Calculated properties

a-Si₃N₄ slab terminated by NH₂ (4.3 nm⁻²) and NH (4.3 nm⁻²), reaction MeSO3H → O3SMe* + H* (by O-H scission, opening one of the surface's Si-N bonds; MeSO3H = methanesulfonic acid), simulation cell cross-section 1.16 nm²; rev-vdW-DF2//r2SCAN+rVV10 (remark: not checked against measurements; its edge-sharing tetrahedra may be unusually reactive; one patch of a glass that a learned potential made; the slab has a lower form); ΔEr for forming the adsorbed products from the non-interacting reactants -1.20 eV
SiI3CH3 adsorbed on Mo/Si-terminated tetragonal MoSi2(110); r2SCAN+rVV10//rev-vdW-DF2 (remark: the same calculation in rev-vdW-DF2 missed its lab check on binding energies); adsorption free energy in the harmonic approximation at 200 °C and 10 Pa -1.42 eV; adsorption free energy in the harmonic approximation at 300 °C and 10 Pa -1.14 eV; adsorption free energy in the harmonic approximation at 400 °C and 10 Pa -0.86 eV
wurtzite GaN in P63mc, B on Ga's site next to interstitial N, in its lowest form at each charge; DD-r2SCAN (remark: not checked against measurements); V_rel (q = +1, EF = VBM) -0.1 Å3; defect relaxation volume in charge state +1 at EF = E_CBM 5.9 Å3; linear strain dependence of the formation energy under in-plane biaxial tension on (001), defect charge +1, Fermi level pinned at the valence band edge -91 meV/%; strain sensitivity of the defect formation energy under [100] uniaxial tensile stress, signed minimum over orientations (q = +1, Fermi level at VBM) -77 meV/%; max. dE_f/dε over orientations (uniaxial stress ∥ [100], tensile ε > 0, q = +1, EF = E_VBM) 62 meV/%
NiSi₂ (nickel disilicide) in Fm3̄m, freestanding 1.71 nm thick membrane with (110) surface orientation, made, 9 ML, T = 300 K, I ∥ [11̄0], atomic-sphere projection; r²SCAN; G_layer/G_total (ballistic, layer 1 from the top, Ni/Si) 13.0 %; G_layer/G_total (ballistic, layer 2 from the top, Ni/Si) 9.4 %; G_layer/G_total (ballistic, layer 3 from the top, Ni/Si) 9.7 %; G_layer/G_total (ballistic, layer 4 from the top, Ni/Si) 11.4 %; G_layer/G_total (ballistic, layer 5 from the top, Ni/Si) 13.0 %
NiCp2 adsorbed on hydroxylated monoclinic ZrO2(-111), with 4.5 bridging OH per nm², non-dissociative adsorption, θ = 0.75 nm⁻²; rev-vdW-DF2//r2SCAN+rVV10 (remark: not checked against measurements); adsorption energy, negative when adsorption is favourable -0.72 eV
Zr2Au2In in P4/mbm, r2SCAN structure; LAK; average carrier speed at the Fermi level 4.69 ×10⁵ m/s
hydroxylated α-Al₂O₃(0001) surface with 15.3 bridging OH groups per nm², band of the rock of CH3 bonded to C (the lower in wavenumber of 2 such; 2 modes per cell) at the reacting site after the step O-H* + Hf(MeCp)2Me(OMe) → O-Hf(MeCp)2(OMe)* + CH4, supercell cross-section 1.4 nm²; r2SCAN+rVV10 (remark: not checked against measurements; the product may have lower forms); absolute IR intensity A per cell (E-field perpendicular to the surface) 0.3 km/mol
gaseous WSF2⁻, anion of: difluorosulfidotungsten; ωB97M-V//ωB97X-D3(BJ); 2S+1 (ground state) 2
gas-phase electron-impact dissociative ionization AgCl + e⁻ → Ag⁺ + Cl + 2e⁻; PBE0-D3(BJ)//ωB97X-D3(BJ) (remark: not checked against measurements); thermochemical onset at 0 K 10.74 eV
amorphous HfO2 with 6.7 OH per nm², reaction O-H* + MoF6 → O-MoF5* + HF (with that O pulled off the surface), 1.19 nm² cell, gas at 10 Pa; transition-state theory on HSE06-D3(BJ)//r2SCAN+rVV10 (remark: r2SCAN+rVV10 missed its lab check on sticking probabilities; a higher saddle may lie on the way; a lower path may exist; includes a rearrangement of the surface; one patch of a glass that a learned potential made; other bonds change too; with estimated vibrations); log10(r_net / s⁻¹) per site at 150 °C, competing reactions neglected 2.8; log10(r_net / s⁻¹) per site at 250 °C, competing reactions neglected 4.1; log10(r_net / s⁻¹) per site at 350 °C, competing reactions neglected 4.2; log10(r_net / s⁻¹) per site at 450 °C, competing reactions neglected 4.1
Ca-doped tetragonal (P42/nmc) Hf₀.₅Zr₀.₅O₂ with Ca on 3.12% of cation sites and compensating vacancies on 1.56% of O sites, on a (001) polar-phase template at -2% epitaxial strain, in its own energetically favored orientation, one Zr₁₆Hf₁₅CaO₆₃ quasirandom configuration; r2SCAN+rVV10 (remark: not checked against measurements); theoretical band gap (counting any defect levels) 4.41 eV
tetragonal (P42/nmc) ZrO2 with Ni on 3.12% of the cation sites and compensating vacancies on 1.56% of the O sites, stress-free, one quasi-random Zr31NiO63 cell; HSE06 (remark: the same calculation in r2SCAN+rVV10 missed its lab check); average clamped static dielectric constant 49.5; smallest principal component of the clamped static dielectric tensor 19.2; intermediate principal value of the clamped static dielectric tensor 63.4; largest principal static relative permittivity ε^S 65.8